First-principles data

At the r2SCAN+rVV10 level, a gain peak (mostly the C-O stretch of CO bonded to Ru; the lower in wavenumber of 2 such) in the infrared difference spectrum (after less before, reacting groups only, field normal to the surface, 20 cm-1 line width) of the step O-Ru(C5H5)(CO)2* + H2O → O-Ru(OH)(CO)2* + CpH (earlier: RuCpEt(CO)2 binds at O-H and loses Et as C2H6) on α-cristobalite SiO2(101) with 4.9 single silanols per nm² (1.6 nm² cell) (remark: not checked against measurements; the product may have lower forms) shows an IR intensity gained per cell (single-line equivalent at equal height) of 110 km/mol.
According to HSE06 on r2SCAN+rVV10 geometries, Ho-doped m-ZrO<sub>2</sub> (P21/c), 18.8 cat% Ho, with 4.69% compensating O vacancies (unstressed, disorder represented by a single Zr<sub>26</sub>Ho<sub>6</sub>O<sub>61</sub> quasirandom cell) (remark: not checked against measurements; 4f levels left out) has a computed energy band gap (counting any defect levels) of 5.14 eV.